amorphous-phase In2O3, In atom (neighbours O at 2.08, 2.13, 2.31, 2.40 and 2.61 Å; H at 1.81 Å; nearest metal In at 3.22 Å; 1.81 Å from the defect) at an O vacancy holding one H (charge +1; as H on metal; the missing O was bonded to 3 In; nearest metals In at 1.9 Å, In at 2.3 Å, In at 2.4 Å, In at 3.4 Å and In at 4.0 Å) | r2SCAN meta-GGA (remark: such values missed their lab check, which had only other elements; a learned potential made the glass) | C_Q(¹¹⁵In) -287 MHz | asymmetry ηQ of the quadrupole coupling tensor 0.63
In-Ga-Zn oxide (amorphous, 3:1:1 metal atomic ratio), In atom (bonded to 6 O at 2.06 to 2.51 Å), undefected host, quenched structure no. 2 | LAK on r²SCAN geometries (remark: such values missed their lab check, which had only other elements; a learned potential made the glass) | C_Q(¹¹⁵In) -287 MHz
non-crystalline In-Zn oxide of metal composition In:Zn = 1:3, In atom (bonded to 6 O; 3.43 Å from the defect) at interstitial H (charge -1; as H on metal; nearest metals Zn at 1.8 Å, Zn at 1.9 Å, In at 2.1 Å, Zn at 2.9 Å and Zn at 3.0 Å) | r2SCAN meta-GGA (remark: such values missed their lab check, which had only other elements; a learned potential made the glass; usually not the lowest form at this charge; the sign means little, as η is near 1) | C_Q(¹¹⁵In) 162 MHz | asymmetry ηQ of the quadrupole coupling tensor 0.96
a-InGaZnO4 (cooling rate 270 K/ps), In atom (bonded to 6 O; 3.03 Å from the defect) at an O vacancy holding two H (charge 0; as two H on metals; the missing O was bonded to 1 In, 1 Ga and 2 Zn; nearest metals Ga at 1.8 Å, Zn at 2.0 Å, In at 2.2 Å, Zn at 2.3 Å and In at 3.6 Å) | r2SCAN meta-GGA (remark: such values missed their lab check, which had only other elements; a learned potential made the glass) | C_Q(¹¹⁵In) 164 MHz | asymmetry ηQ of the quadrupole coupling tensor 0.26
In-Ga-Zn oxide (amorphous, 4:1:1 metal atomic ratio), In atom (bonded to 6 O at 2.12 to 2.61 Å), undefected host, quenched structure no. 3 | HSE06 on r²SCAN geometries (remark: such values missed their lab check, which had only other elements; a learned potential made the glass; the sign means little, as η is near 1) | C_Q(¹¹⁵In) -162 MHz
In-Ga-Zn oxide (amorphous, 3:1:2 metal atomic ratio), In atom (bonded to 5 O at 2.14 to 2.24 Å), undefected host, quenched structure no. 1 | r2SCAN meta-GGA (remark: such values missed their lab check, which had only other elements; a learned potential made the glass) | C_Q(¹¹⁵In) 221 MHz | asymmetry ηQ of the quadrupole coupling tensor 0.18
In-Ga-Zn oxide (amorphous, 4:2:3 metal atomic ratio), In atom (bonded to 5 O; 3.50 Å from the defect) at interstitial H (charge -1; as a hydroxyl; nearest metals In at 2.6 Å, In at 2.7 Å, In at 3.0 Å, Zn at 3.0 Å and In at 3.2 Å) | LAK on r²SCAN geometries (remark: such values missed their lab check, which had only other elements; a learned potential made the glass; metals trap two of the electrons, and in HSE06 such forms are almost never as stable as charge +1) | C_Q(¹¹⁵In) 309 MHz
non-crystalline In-Ga oxide of metal composition In:Ga = 1:1, In atom (bonded to 6 O; 2.68 Å from the defect) at interstitial H (charge -1; as H on metal; nearest metals Ga at 1.8 Å, In at 2.0 Å, In at 2.7 Å, In at 3.1 Å and In at 3.4 Å) | LAK on r²SCAN geometries (remark: such values missed their lab check, which had only other elements; a learned potential made the glass; usually not the lowest form at this charge; includes a lasting rearrangement of the glass) | C_Q(¹¹⁵In) -172 MHz
In-Ga-Zn oxide (amorphous, 10:1:1 metal atomic ratio), In atom (bonded to 6 O; 3.60 Å from the defect) at an O vacancy holding one H (charge +1; as H on metal; the missing O was bonded to 3 In; nearest metals In at 1.9 Å, In at 2.2 Å, In at 2.8 Å, In at 3.3 Å and In at 3.6 Å) | LAK on r²SCAN geometries (remark: such values missed their lab check, which had only other elements; a learned potential made the glass) | C_Q(¹¹⁵In) 206 MHz
non-crystalline In-Zn oxide of metal composition In:Zn = 1:1, In atom (bonded to 5 O and 1 H; to 6 O without the defect; 2.33 Å from the defect) at an O vacancy holding two H (charge +2; as one H on metal and a hydroxyl; the missing O was bonded to 4 In; nearest metals In at 1.9 Å, In at 2.2 Å, In at 2.3 Å, In at 2.3 Å and Zn at 3.5 Å) | LAK on r²SCAN geometries (remark: such values missed their lab check, which had only other elements; a learned potential made the glass; the sign means little, as η is near 1) | C_Q(¹¹⁵In) 132 MHz
In-Ga-Zn oxide (amorphous, 1:4:1 metal atomic ratio), In atom (bonded to 5 O; to 6 O without the defect; 3.71 Å from the defect) at interstitial H (charge -1; as a hydroxyl; nearest metals Ga at 2.4 Å, Ga at 2.5 Å, Ga at 2.9 Å, In at 3.1 Å and Ga at 3.3 Å) | LAK on r²SCAN geometries (remark: such values missed their lab check, which had only other elements; a learned potential made the glass; metals trap two of the electrons, and in HSE06 such forms are almost never as stable as charge +1) | C_Q(¹¹⁵In) 248 MHz
non-crystalline In-Zn oxide of metal composition In:Zn = 5:1, In atom (bonded to 5 O; 2.84 Å from the defect) at interstitial H (charge -1; as a hydroxyl; nearest metals In at 2.4 Å, In at 2.7 Å, In at 2.7 Å, In at 2.7 Å and In at 2.8 Å) | HSE06 on r²SCAN geometries (remark: such values missed their lab check, which had only other elements; a learned potential made the glass; it may ionize in a larger cell; metals trap two of the electrons, and in HSE06 such forms are almost never as stable as charge +1) | C_Q(¹¹⁵In) 211 MHz